Task: estimate the r²SCAN+SOC result for TaMoS3Te [P3m1] (-1% biaxial strain in the (0001) plane) (remark: doubtful: a missing or small moment may come from starting with too little spin, or none).
Answer: electronic DOS in a window of about ±0.2 eV centered on the Fermi energy 0.644 states/eV per atom and max. atomic spin moment m_s 0.031 μ_B

Q: What does DFT-PBEsol give for YAuInAl4 [P4/mmm]?
A: The lowest zone-center optical phonon frequency (negative if imaginary) is 68.15 1/cm.

Task: estimate the DFT-PBEsol result for Na2LiN9 [C2/m].
Answer: relative permittivity ε_r (electronic contribution, averaged over directions) 2.526 and isotropically averaged refractive index n(λ → ∞) 1.589

Task: estimate the evGW0@PBEsol result for Cs2SrZn2Se4 [C2/m].
Answer: theoretical bandgap 3.13 eV

Q: What does HSE06+D3 give for Bi2OS2 [P4/nmm] (+3% biaxial strain in the (110) plane)?
A: The lowest zone-center optical phonon frequency (negative if imaginary) is -116.2 1/cm.

Q: What does DFT-HSE06 give for ordered ZnSe0.25Te0.75 [R3m]?
A: The theoretical bandgap is 1.63 eV.

Task: estimate the DFT-PBEsol result for Sr2MgB2S6 [C2/m].
Answer: relative permittivity ε_r (electronic contribution, averaged over directions) 5.350 and isotropically averaged refractive index n(λ → ∞) 2.313

Task: estimate the DFT-r2SCAN result for W3Te4 [P63/m] (+3% uniaxial strain along [1-100], other dimensions held).
Answer: mean nearest-neighbor separation 2.738 angstrom, minimum first-shell distance around Te 2.725 angstrom and longest Te–X distance (X = first-shell neighbor) 3.274 angstrom

Q: What does r²SCAN+SOC give for ZrIrPtNi [Pmmm]?
A: The net magnetization is 0.15 μ_B/atom.

Task: estimate the AFQMC result for Mg2CdO3 [C2/c].
Answer: cohesive energy (E_coh) 4.451 eV per atom

Task: estimate the DFT-r2SCAN result for LiSrAs [P4/nmm] (remark: doubtful).
Answer: electron effective mass 0.25 m_e

Task: estimate the MACE-MPA-0 (machine-learned potential) result for Ti2CuAl3 [R-3m].
Answer: lowest zone-center optical phonon frequency (negative if imaginary) 91.47 1/cm

Task: estimate the DFT-HSE06 result for Zr4Au3In [P4/mmm].
Answer: electronic DOS in a window of about ±0.2 eV centered on the Fermi energy 0.815 states/eV per atom

Q: What does DFT (LDA) give for Cs3KH4 [Cmmm]?
A: The volume per atom is 27.2 Å3/atom.

Task: estimate the rVV10 result for Zr3S3Se2Te [Cm] (+0.75% biaxial strain in the (001) plane).
Answer: volume per atom 26.1 Å3/atom

Task: estimate the DFT-r2SCAN result for GeVTe3 [R-3].
Answer: net magnetization 0.40 μ_B/atom

Q: What does GFN1-xTB (tight binding) give for ordered Ge0.5Si0.5C [P-6m2] (+1% uniaxial strain along [11-20])?
A: The volume per atom is 18.3 Å3/atom.

Task: estimate the GW (G₀W₀@r²SCAN) result for HfSn2GeO8 [Cmm2].
Answer: theoretical minimum direct band gap 3.946 eV

Task: estimate the DFT-PBEsol result for W5Au [Cmmm].
Answer: volume per atom 15.9 Å3/atom

Q: What does HISS give for Ca2AgPt3 [R-3m]?
A: The lowest zone-center optical phonon frequency (negative if imaginary) is 62.42 1/cm.

Q: What does Stillinger-Weber (force field) give for Hg2Zn3Se4Te [R3m] (remark: without LO-TO splitting)?
A: The highest phonon wavenumber at q = 0 (without LO–TO splitting) is 317 1/cm.

Task: estimate the DFT-HSE06 result for SrLa2Hg3 [P4/mmm] (+3% shear strain between [100] and [001]).
Answer: theoretical bandgap 0.00 eV

Task: estimate the GFN1-xTB (tight binding) result for ordered BeSe0.5Te0.5 [I-42d].
Answer: volume per atom 19.2 Å3/atom

Q: What does r²SCAN+SOC give for Ir4Cu3 [R3]?
A: The electronic DOS in a window of about ±0.2 eV centered on the Fermi energy is 0.892 states/eV per atom.

Q: What does DFT-HSE06 give for La3FeRu2Co6 [C2/m]?
A: The theoretical bandgap is 0.00 eV.

Q: What does DFT-PBEsol give for Hf2In2N [R-3m] (on the lattice of Ti2In2N)?
A: The electronic DOS in a window of about ±0.2 eV centered on the Fermi energy is 0.372 states/eV per atom, the unscreened plasma energy averaged over polarisation directions is 4.799 eV, the in-plane Drude plasma frequency is 5.238 eV, the unscreened plasma frequency along c is 3.769 eV, the direction-averaged ρλ is 14.37 10⁻¹⁶ Ω m² and the bulk resistivity × MFP, basal plane is 13.20 10⁻¹⁶ Ω m².

Q: What does DFT-HSE06 give for Al6SbAsTe4 [C2/m]?
A: The theoretical bandgap is 0.00 eV.

Task: estimate the rev-vdW-DF2 result for CuPt [Pmma].
Answer: electronic DOS in a window of about ±0.4 eV centered on the Fermi energy 1.026 states/eV per atom

Task: estimate the MACE-MPA-0 (machine-learned potential) result for HfNbO4 [I-4m2] (at 4 GPa).
Answer: volume per atom 13.4 Å3/atom

Q: What does DFT-r2SCAN give for Mg5ZnS3Se3 [R3]?
A: The static ε_r is 7.0.

Q: What does rev-vdW-DF2 give for MoN [P63/mmc] (+0.5% uniaxial strain along [0001])?
A: The electronic DOS in a window of about ±0.2 eV centered on the Fermi energy is 0.387 states/eV per atom, the strain energy per atom is 0.453 meV per atom and the applied uniaxial stress (σ > 0 for tension) is 3.228 GPa.

Task: estimate the rVV10 result for Co4Al3Ge [Pmmm].
Answer: theoretical bandgap 0.00 eV